Computed values

Compound, Symmetry, Case, Theory, Remark, Electron band mass [m0], expt.
BiAlO3, I4/mcm, on the lattice of InAlO3, LDA, -, 0.19, -
HfTi3O8, Cm, at 10 GPa, GFN1-xTB (tight binding), doubtful, 1.78, -
SrMg2P2, No. 164, -, PBEsol, -, 0.38, -
Bi2ScAlO6, P4/mmm, -, PBEsol, -, 0.16, -
In2TeSe, R3m, "-4.5% biaxial strain in the (0001) plane, other dimensions held", PBE+D3(BJ), -, 0.08, -
Pb2SnTiO6, No. 225, -, PBEsol, -, 0.28, -
ordered GaSe0.75S0.25, -, 2D sheet, r²SCAN, -, 0.25, -
sphalerite (zinc sulfide), -, +1.2% biaxial strain in the (001) plane, LDA, -, 0.17, "unstrained ZnS (zincblende, F-43m): electron mass 0.34 m_e (average mass at zone centre)"
ordered AgTa0.5Nb0.5O3, No. 148, -, PBE, -, 0.46, -
TiSi3O8, Immm, -, PBEsol, -, 1.46, -
hafnium disulfide (HfS2), No. 186, -, optB86b-vdW, -, 0.61, -
ZrSiC2, No. 186, -, mBJ, -, 0.27, -
2H-tungsten diselenide, No. 194, "+2% uniaxial strain along [1-100], other dimensions held", optB88-vdW, doubtful, 0.51, -
ScAl3O6, No. 146, -, WC, -, 2.46, -
InB5N6, P-62m, -, LDA, -, 0.94, -
ordered Cd0.25Zn0.75Se, No. 8, at 12 GPa, PBE+D3(BJ), -, 0.11, -
CsHSO4, P21/c, -2.4% uniaxial strain along [100], LDA, -, 0.51, -
NaAgCl2, No. 156, -, r²SCAN, -, 0.43, -
Na2PdC2, No. 164, +2.4% biaxial strain in the (0001) plane, GLLB-SC, -, 0.31, -
HfSi3O8, No. 156, -, LDA, -, 0.68, -
ScGe2SbSe5, No. 156, -, LDA, -, 0.58, -
VMnP2S6, No. 5, -, r²SCAN+rVV10, -, 1.00, -
La3AlO6, No. 6, -, LAK, doubtful, 0.88, -
beryllium chloride (BeCl2), No. 72, on the lattice of BeBr2, PBE+D3, -, 0.48, -